| Crystal | Space group | System | Method | Remark | Effective mass of electrons [m0] |
|---|---|---|---|---|---|
| CH₃F₂NOS | P-1 | - | optB88-vdW | - | 1.11 |
| PbSSeZn | P6₃mc | - | vdW-DF-C09 | - | 0.82 |
| Mg8SSe7 | P3m1 | -1.5% biaxial strain in the (0001) plane | DFT-HSE06 | - | 0.22 |
| BaN₂Zr | I-42d | - | DFT-PBEsol | doubtful | 0.40 |
| Ba₂O₅Sc₂ | P4/mmm | at 3 GPa | HLE16 | - | 0.91 |
| post-aragonite CCaO₃ | - | at 8 GPa | AM05 | doubtful | 1.74 |
| AlGa₄P₅ | R3m | +1.6% biaxial strain in the (0001) plane | DFT (LDA) | - | 0.18 |
| CdMgSeTe | R3m | - | r2SCAN+rVV10 | - | 0.16 |
| spinel Ga₂O₄Zn | Fd-3m | -0.8% uniaxial strain along [001] | PBEsol+U | - | 0.24 |
| BaPbHgO2Br2 | Cm | - | DFT (LDA) | - | 0.70 |
| Rb2TiWN4 | I-4 | - | LAK | - | 0.59 |
| C₅H₄I₂OS₂ | C2/c | - | DFT (LDA) | - | 0.99 |